Calculations on C<sub>O</sub>-N<sub>O</sub> in α-Al<sub>2</sub>O<sub>3</sub> (space group No. 167) (charge 0, spin 1/2, about C1 symmetry, nucleus: Al with 5 O at 1.85 to 2.06 Å, 2.38 Å from the atom with the most spin) with PBEsol on HSE06 geometries yield a ²⁷Al C<sub>Q</sub> of -5.82 MHz and a net unpaired spin inside the atomic Voronoi polyhedron of 0.054 electrons.
With r2SCAN + T-matrix and Boltzmann transport, we obtain for a vacancy on P's site in GaP (BTE-RTA, T = 300 K, q = +1, n<sub>def</sub> = 1e20 cm⁻³, carrier-phonon scattering not included) (remark: this method missed its lab check on dopants that give free carriers; the defect's scattering is probably a little low; a lower structure may have been missed; this charge state may not be the stable one; rough, as an atom is too loosely held to be harmonic) an upper cutoff frequency for 50% of the cumulative phonon thermal conductivity of 2.2 THz and a phonon mean free path Λ corresponding to a normalized cumulative thermal conductivity of 50% of 59 nm.
Calculations on a vacuum-separated ZrO<sub>2</sub> (-111) slab containing 2 cation layers and constructed from the monoclinic structure (space group P21/c) (H<sub>2</sub>O uptake: 4 per 44 Å² per face) with r2SCAN+rVV10 (remark: not checked against measurements) yield an average bond length of surface OH bridging 2 metal atoms of 2.20 Å, a mean Bader charge q<sub>B</sub> of surface OH species shared by 2 metal centres of -0.71 e, an avg. Bader charge of surface H<sub>2</sub>O (no cation bonds) of -0.02 e, a mean cation–H<sub>2</sub>O bond distance for 1-fold coordinated H<sub>2</sub>O at the surface of 2.37 Å and an average Bader charge per surface H<sub>2</sub>O with 1 cation neighbor of 0.00 e.
Calculations on a substitutional W atom in the topmost atomic layer of the stepped Mo(321) surface with RPBE on rescaled rev-vdW-DF2 geometries (remark: the same calculation in rev-vdW-DF2 missed its lab check on pure metals) yield a reaction energy ΔE for host + W(s) → W-substituted host + Mo(s) of 0.34 eV and an E<sub>segr</sub> from a like site at 4.0 Å depth to this site (negative if exothermic) of 0.33 eV.
With ωB97M-V//r2SCAN+rVV10, we obtain for the reaction O-H* + PH3 → O-PH2* + H2 on dried a-SiO<sub>2</sub> with strained, exposed Si sites and 1.4 free OH/nm² (in-plane cell area 1.45 nm²) (remark: not checked against measurements; one patch of a glass that a learned potential made; other bonds change too; the slab has a lower form) a reaction energy from the separated reactants to the adsorbed products of 0.08 eV, an overall reaction energy, separated reactants to separated products of 0.11 eV and a byproduct desorption energy, E<sub>des</sub> of 0.03 eV.
With RPBE//r2SCAN+rVV10, we obtain for the reaction Zn* + 2 Hacac(g) → Zn vacancy holding 2 H + Zn(acac)2(g) at a top Zn atom (originally bonded to 3 O) on clean (10-10) facet of wurtzite-structure ZnO (1.34 nm² slab cell) (remark: r2SCAN+rVV10 missed its lab check on which materials etch) an overall reaction energy per removed atom of -0.91 eV.
Calculations on aqueous-phase [Ru(C<sub>7</sub>H<sub>3</sub>NO<sub>4</sub>)(H<sub>2</sub>O)<sub>3</sub>]+ (distorted octahedral, doublet, ligand bound by 2 carboxyl O and 1 ring N; ligand, in any protonation state: dipicolinate) with ωB97M-V/SMD//B3LYP-D4 with no outer waters yield a Ru-N(ring) bond order (Wiberg) of 0.53, a Wiberg bond order between ruthenium and the coordinated carboxyl oxygen of 0.47, a smallest WBI between Ru and a coordinated water molecule of 0.28 and a maximum Ru–OH₂ Wiberg bond index of 0.35.
With r2SCAN, we obtain for rhombohedral TaLiO<sub>3</sub> (space group No. 161) (LiNbO<sub>3</sub> prototype, uniaxial deformation normal to the (0001) plane, zero transverse strain) (remark: not checked against measurements; in r2SCAN an instability sets in before the peak) a theoretical strength σ<sub>th</sub> without Poisson contraction (uniaxial strain, first Cauchy stress peak) of 30.9 GPa, an engineering strain at the peak of the tensile stress–strain curve of 18 % and an ideal strength divided by the uniaxial-strain modulus of 0.106.